{"compound": "PbLaSbO6(11-20)", "space_group": "P312", "system": "film thickness 10.9 Å", "method": "DFT-r2SCAN", "CBM depth below vacuum [eV]": 4.95}
{"compound": "SnVTi2", "system": "slab model of the (110) surface, film thickness ~12 Å, plane indexed on the ordered lattice", "method": "DFT-HSE06", "remark": "doubtful: a missing or small moment may come from starting with too little spin, or none", "DOS within ~0.2 eV of EF [states/eV per atom]": 0.699}
{"compound": "Al3In2P3Sb2", "space_group": "R3m", "system": "substitutional magnesium impurity at the indium site (next to 1 P and 3 Sb), substituted fraction x = 1/8", "method": "SevenNet-l3i5 (machine-learned potential)", "substitutional energy [eV]": -0.78}
{"compound": "Rh2Pt", "space_group": "Pnma", "method": "vdW-DF3-opt1", "DOS within ~0.4 eV of EF [states/eV per atom]": 1.559}